Q: What does r2SCAN meta-GGA give for W2ReBe4B4 (space group I4/mmm, #139)?
A: The heat of formation is -0.1 eV per atom.

Q: What does r2SCAN meta-GGA give for Fe2Zn2C (space group P-3m1, #164)?
A: The heat of formation is 0.1 eV per atom.

Task: estimate the r2SCAN meta-GGA result for BaHfSnTe5 (space group P1, #1).
Answer: heat of formation -0.9 eV per atom

Q: What does r2SCAN meta-GGA give for Cu2SiO3 (space group P2_1, #4)?
A: The heat of formation is -1.7 eV per atom.

Q: What does r2SCAN meta-GGA give for SrInAlO4 (space group Pnma, #62)?
A: The heat of formation is -2.7 eV per atom.

Q: What does r2SCAN meta-GGA give for GdSc3O6 (space group P212121)?
A: The heat of formation is -3.8 eV per atom.

Q: What does r²SCAN+rVV10 give for NbO(SeO3)F (space group P3_1, #144)?
A: The heat of formation is -2.1 eV per atom.

Task: estimate the r²SCAN+rVV10 result for SnIr2O7 (space group Cmc2_1, #36).
Answer: heat of formation -1.1 eV per atom